Simulation summary

| crystal | symmetry | case | theory | remark | result |
|---|---|---|---|---|---|
| wurtzite GaN | P63mc | S on N's site next to interstitial F, in its lowest form at each charge | DD-r2SCAN | not checked against measurements | lowest principal value of the elastic dipole (positive if it expands the crystal) (charge 0) 23.9 eV; middle principal value of the elastic dipole (positive if it expands the crystal) (charge 0) 25.2 eV; highest principal value of the elastic dipole (positive if it expands the crystal) (charge 0) 27.2 eV |
| cubic Y₂O₃ | Ia3̄, #206 | complex of Ca replacing Y and Ca replacing Y, ground-state configuration in each charge state | DD-r2SCAN | the pair may not be bound; not checked against measurements | lowest principal value of the elastic dipole (positive if it expands the crystal) (charge -2, Fermi level at the valence band top) 6.1 eV; middle principal value of the elastic dipole (positive if it expands the crystal) (charge -2, Fermi level at the valence band top) 6.3 eV; highest principal value of the elastic dipole (positive if it expands the crystal) (charge -2, Fermi level at the valence band top) 7.7 eV |
| sapphire (Al₂O₃) | - | complex of Zr replacing Al and Hf replacing Al, ground-state configuration in each charge state | r2SCAN | not checked against measurements | lowest principal value of the elastic dipole (positive if it expands the crystal) (charge 0) 25.7 eV; middle principal value of the elastic dipole (positive if it expands the crystal) (charge 0) 41.7 eV; highest principal value of the elastic dipole (positive if it expands the crystal) (charge 0) 41.7 eV |
| α-quartz SiO₂ | - | complex of K at an interstitial site and Sn replacing Si, ground-state configuration in each charge state | DD-r2SCAN | depends on the cell's size; not checked against measurements | lowest principal value of the elastic dipole (positive if it expands the crystal) (charge +1, Fermi level at the valence band top) 3.6 eV; middle principal value of the elastic dipole (positive if it expands the crystal) (charge +1, Fermi level at the valence band top) 7.8 eV; highest principal value of the elastic dipole (positive if it expands the crystal) (charge +1, Fermi level at the valence band top) 16.7 eV |
| B4 ZnO | - | complex of Ga replacing Zn and Cu replacing Zn, ground-state configuration in each charge state | HSEsol | not checked against measurements | lowest principal value of the elastic dipole (positive if it expands the crystal) (charge 0) 0.0 eV; middle principal value of the elastic dipole (positive if it expands the crystal) (charge 0) 0.6 eV; highest principal value of the elastic dipole (positive if it expands the crystal) (charge 0) 1.7 eV |
| 4H-SiC | - | complex of a missing C atom and Mg replacing Si, ground-state configuration in each charge state | r2SCAN | not checked against measurements | lowest principal value of the elastic dipole (positive if it expands the crystal) (charge 0) 5.1 eV; middle principal value of the elastic dipole (positive if it expands the crystal) (charge 0) 5.9 eV; highest principal value of the elastic dipole (positive if it expands the crystal) (charge 0) 7.6 eV |
| cubic AlAs | - | complex of a missing Al atom and Si replacing Al, ground-state configuration in each charge state | r2SCAN | the spin is unsure; not checked against measurements | lowest principal value of the elastic dipole (positive if it expands the crystal) (charge 0) -8.1 eV; middle principal value of the elastic dipole (positive if it expands the crystal) (charge 0) -7.9 eV; highest principal value of the elastic dipole (positive if it expands the crystal) (charge 0) -1.8 eV |
| sinoite (Si₂N₂O) | - | complex of P replacing Si and P replacing Si, ground-state configuration in each charge state | r2SCAN | not checked against measurements | lowest principal value of the elastic dipole (positive if it expands the crystal) (charge 0) -10.4 eV; middle principal value of the elastic dipole (positive if it expands the crystal) (charge 0) -3.1 eV; highest principal value of the elastic dipole (positive if it expands the crystal) (charge 0) 9.1 eV |
| rhombohedral LaAlO₃ | - | Sn replacing Al, ground-state configuration in each charge state | r2SCAN | rough, as the host's stress is far from linear; not checked against measurements | lowest principal value of the elastic dipole (positive if it expands the crystal) (charge +1, Fermi level at the valence band top) 15.4 eV; middle principal value of the elastic dipole (positive if it expands the crystal) (charge +1, Fermi level at the valence band top) 17.7 eV; highest principal value of the elastic dipole (positive if it expands the crystal) (charge +1, Fermi level at the valence band top) 17.7 eV |
| HfZrO₄ | Pc, #7 | complex of Ti replacing Hf and F replacing O, ordered alloy, lowest-energy configuration for each charge state | r2SCAN | the supercell may bias an open shell's anisotropy; not checked against measurements | lowest principal value of the elastic dipole (positive if it expands the crystal) (charge -1, Fermi level at the valence band top) -0.8 eV; middle principal value of the elastic dipole (positive if it expands the crystal) (charge -1, Fermi level at the valence band top) 2.5 eV; highest principal value of the elastic dipole (positive if it expands the crystal) (charge -1, Fermi level at the valence band top) 6.5 eV |
| monoclinic ZrO2 | P21/c | Al on Zr's site next to Cl on O's site, in its lowest form at each charge | DD-r2SCAN | not checked against measurements | lowest principal value of the elastic dipole (positive if it expands the crystal) (charge 0) -5.9 eV; middle principal value of the elastic dipole (positive if it expands the crystal) (charge 0) 6.5 eV; highest principal value of the elastic dipole (positive if it expands the crystal) (charge 0) 14.7 eV |
| o-HfO₂ | Pca2₁, #29 | complex of Sc replacing Hf and C replacing O, ground-state configuration in each charge state | DD-r2SCAN | not checked against measurements | lowest principal value of the elastic dipole (positive if it expands the crystal) (charge +3, Fermi level at the valence band top) 3.6 eV; middle principal value of the elastic dipole (positive if it expands the crystal) (charge +3, Fermi level at the valence band top) 12.7 eV; highest principal value of the elastic dipole (positive if it expands the crystal) (charge +3, Fermi level at the valence band top) 18.1 eV |
| diamond cubic Si | Fd3̄m, #227 | complex of Sb at a substitutional site and Pt at a substitutional site, ground-state configuration in each charge state | HSE06 | the spin is unsure | lowest principal value of the elastic dipole (positive if it expands the crystal) (charge 0) -1.6 eV; middle principal value of the elastic dipole (positive if it expands the crystal) (charge 0) 5.9 eV; highest principal value of the elastic dipole (positive if it expands the crystal) (charge 0) 14.6 eV |
| beta-Ga₂O₃ | C2/m, #12 | complex of a missing Ga atom and Hf replacing Ga, ground-state configuration in each charge state | DD-r2SCAN | not checked against measurements | lowest principal value of the elastic dipole (positive if it expands the crystal) (charge -2, Fermi level at the valence band top) 3.0 eV; middle principal value of the elastic dipole (positive if it expands the crystal) (charge -2, Fermi level at the valence band top) 8.5 eV; highest principal value of the elastic dipole (positive if it expands the crystal) (charge -2, Fermi level at the valence band top) 19.6 eV |
| zinc-blende GaAs | F-43m | As on Ga's site next to Se on As's site, in its lowest form at each charge | r2SCAN | - | lowest principal value of the elastic dipole (positive if it expands the crystal) (charge +1, Fermi level at the valence band top) 1.1 eV; middle principal value of the elastic dipole (positive if it expands the crystal) (charge +1, Fermi level at the valence band top) 1.1 eV; highest principal value of the elastic dipole (positive if it expands the crystal) (charge +1, Fermi level at the valence band top) 14.6 eV |
| BN | F4̄3m, #216 | complex of Si replacing B and Si replacing B, ground-state configuration in each charge state | r2SCAN | not checked against measurements | lowest principal value of the elastic dipole (positive if it expands the crystal) (charge 0) 27.7 eV; middle principal value of the elastic dipole (positive if it expands the crystal) (charge 0) 39.0 eV; highest principal value of the elastic dipole (positive if it expands the crystal) (charge 0) 40.1 eV |